Simulation summary

Task: estimate the r²SCAN+rVV10 result for Nb2MoNi [P4/mmm].
Answer: density of states within about 0.2 eV of the Fermi energy 0.913 states/eV per atom and avg. Fermi velocity vF 3.317 10⁵ m/s

Q: What does PBEsol+SOC give for In2Ce3LaGe4 [Amm2, no. 38]?
A: The density of states within about 0.4 eV of the Fermi energy is 2.424 states/eV per atom, the largest local spin magnetic moment μ_spin is 0.565 μB, the largest absolute orbital contribution to an atom's magnetic moment is 0.654 μB and the enthalpy of mixing ΔH_mix from the P4/mbm end members La2InGe2 and Ce2InGe2 is 3.684 meV atom⁻¹.

Task: estimate the MS0 result for Ag substituting for Au (site 2 of 3) in YPd4Au3 [Pmma] (1 in 12).
Answer: density of states within about 0.4 eV of the Fermi energy 0.363 states/eV per atom

Task: estimate the r2SCAN meta-GGA result for the copper(II) molybdate-III (100) surface (9.3 Å thick film) (remark: not the ground state).
Answer: mean distance to the closest neighbouring atom 1.781 Å, slab thickness d between the centres of the outermost atoms 9.920 Å and closest atom–atom distance 1.706 Å

Task: estimate the r2SCAN meta-GGA result for a nickel substitutional on rhodium (site 1 of 2) in PdRh4V5 [P4/mmm, no. 123] (12.5% Ni-doped).
Answer: lattice parameter along the a axis 2.684 Å, c lattice constant 18.50 Å, average nearest-neighbor distance at the 12-coordinate dopant site 2.636 Å and volumetric strain based on volume per atom -1.259 %

Q: What does DFT (PBEsol) give for a neutral iron vacancy (site 3 of 3) in Fe3Sc [R-3m, no. 166] (36-atom supercell, Fe-rich conditions)?
A: The formation energy E_f is 2.36 eV.

Task: estimate the rVV10 result for a sheet of Zr2Pt3Se10 [C2/m] (1 layer).
Answer: hole effective mass (harmonic mean over directions) 0.755 m0

Task: estimate the r²SCAN+rVV10 result for the Cr5V4 (110) surface [I4/mmm, no. 139] (12.2 Å thick film).
Answer: surface energy γ 3.39 J/m2